First-principles data

With PBEsol (partly with r²SCAN force constants) + T-matrix and Boltzmann transport, we obtain for a tantalum-for-carbon substitution (TaC) in 3C-SiC (q = +3, Ta relaxed off-site to a vacancy–interstitial-like geometry, no electron–phonon scattering, defect density 1e20 cm⁻³) (remark: the same calculation in r2SCAN missed its lab check on dopants that give free carriers; the defect's scattering is probably a little low; may not be converged in the phonon mesh) a lattice thermal conductivity at 300 K with a boundary scattering length of 20 nm of 22.4 W/m-K, a lattice thermal conductivity at 300 K with a boundary scattering length of 100 nm of 37.8 W/m-K and a lattice thermal conductivity at 300 K with a boundary scattering length of 1000 nm of 50.9 W/m-K.

Calculations on a tin-for-aluminum substitution (SnAl) in AlN (+1 charge state, 1 × 10²⁰ defects per cm³, excluding phonon scattering by free carriers) with r²SCAN + T-matrix and Boltzmann transport (remark: this method missed its lab check on dopants that give free carriers; the defect's scattering is probably a little low) yield a lattice thermal conductivity perpendicular to the c axis at 300 K of 137 W/m-K and a κL ∥ c at 300 K of 138 W/m-K.

Calculations on C on O's site in alpha-Al2O3 (R-3c) (charge +4, C relaxed off the site, like an interstitial beside a vacancy, no free-carrier scattering, 1e20 defects/cm³, averaged over directions) with r²SCAN + T-matrix and Boltzmann transport (remark: this method missed its lab check on dopants that give free carriers; the defect's scattering is probably a little low) yield a lattice thermal conductivity κL at 300 K including only the force-constant perturbation of the defect of 25.5 W/m-K.